Simulation summary

Q: What does HSE06 on r2SCAN geometries give for a Ga atom (bonded to 5 O; 2.51 Å from the defect) at interstitial H (charge +1; as a hydroxyl; nearest metals Ga at 2.5 Å, In at 2.8 Å, In at 2.9 Å, In at 3.0 Å and In at 3.0 Å) in reduced-density amorphous InGaZnO₄ (ρ = 4.75 g cm⁻³) (remark: such values missed their lab check; a learned potential made the glass; includes a lasting rearrangement of the glass)?
A: The ⁷¹Ga quadrupolar coupling constant C_Q is -11.4 MHz.

Task: estimate the ωB97M-V/SMD//B3LYP-D4 result for the process SiH(OH)(CH₃)(SiH₃) + HF → SiF(OH)(CH₃)(SiH₃) + H₂ in the aqueous phase (in pure water, 1 M undissociated molecules, continuum solvation only) (remark: checked against only a few measurements; the continuum hydrates HF too weakly).
Answer: ΔG of reaction (25 °C) -121.9 kJ/mol and electronic energy of reaction -118.5 kJ/mol

Task: estimate the PBE0-D3(BJ)/SMD//B3LYP-D4 result for the process H₂O₂ + Si(OH)(SiH₃)₃ → H₂O + Si(OH)(SiH₃)₂(OSiH₃) in the aqueous phase (in pure water, 1 M undissociated molecules, continuum solvation only) (remark: checked against only a few measurements).
Answer: ΔG of reaction (25 °C) -489.3 kJ/mol

Q: What does LAK on r2SCAN geometries give for an In atom (bonded to 6 O at 2.11 to 2.32 Å) in amorphous 3:1:1 indium-gallium-zinc oxide (quenched structure 3, no defects) (remark: such values missed their lab check, which had only other elements; a learned potential made the glass)?
A: The ¹¹⁵In NQCC (C_Q) is 84 MHz.